First-principles data

crystal & space group & case & theory & remark & maximum power factor divided by relaxation time at 300 K [×10¹⁰ W/(m K² s)] & maximum power factor divided by relaxation time at 600 K [×10¹⁰ W/(m K² s)] & maximum power factor divided by relaxation time at 900 K [×10¹⁰ W/(m K² s)] \\
\hline
K$_3$MoO$_7$P & C2/m & holes in the valence band & HSE06+SOC & The holes are so heavy that they may hop rather than move in bands, which the calculation assumes & 1.9 & 1.3 & 1.4 \\
MoWS$_4$ & Amm2 & holes in the valence band & r2SCAN+SOC & The undoped crystal's own electrons and holes change the coefficient by 10 μV/K or more up to 10¹⁸ per cm³ at 900 K, and the second set's often at heavier doping and lower temperature too. Those values hang on the gap, and on giving electrons and holes the same relaxation time. r2SCAN usually makes a gap too narrow. HSE06 gives these bands a gap of 1.49 eV & 3.7 & 10 & 23 \\